Calculated properties

## amorphous SiO2 with an areal OH density of 4.1 groups/nm², reaction (O)2Hf(NEtMe)2* + H2O → (O)2Hf(NEtMe)(OH)* + HNEtMe (co-reactant's ligand exchange; following O-H* + Hf(NEtMe)4 → O-Hf(NEtMe)3* + HNEtMe and then O-H* + O-Hf(NEtMe)3* → (O)2Hf(NEtMe)2* + HNEtMe; the grafted Hf is bonded to two O of the surface), 1.45 nm² supercell
transition-state theory on r2SCAN+rVV10 results
remark: this method missed its lab check on barriers; one patch of a glass that a learned potential made; the products lie above the transition state; the reference surface relaxed to a lower form
log10[k(100 °C)/s⁻¹], starting from the adsorbed state: 10.8
log10[k(200 °C)/s⁻¹], starting from the adsorbed state: 11.2
log10[k(300 °C)/s⁻¹], starting from the adsorbed state: 11.4
log10[k(400 °C)/s⁻¹], starting from the adsorbed state: 11.5

## clean Si(001) 2×1, reaction SiH2Cl2(g) → SiHCl2* + H* (dissociative adsorption; SiHCl2 goes to the Ge atom and H to the Si atom) at neighbouring atoms of two dimers in one row (bare Si and bare Ge), 2.36 nm² supercell
transition-state theory on r2SCAN+rVV10 results
remark: this method missed its lab check on barriers; the path was followed in a higher electronic state
log10[k(800 °C)/s⁻¹], starting from the adsorbed state: 10.2
log10[k(1000 °C)/s⁻¹], starting from the adsorbed state: 10.4

## otherwise H-covered Si(001)-2×1, reaction SiH2Cl2(g) → SiHCl2* + H* (dissociative adsorption) at the two atoms of one dimer (bare Si and bare Si), 2.36 nm² cell
transition-state theory on HSE06-D3(BJ)//r2SCAN+rVV10 results
remark: r2SCAN+rVV10 missed its lab check on barriers
log10[k(800 °C)/s⁻¹], starting from the adsorbed state: 11.7
log10[k(1000 °C)/s⁻¹], starting from the adsorbed state: 11.7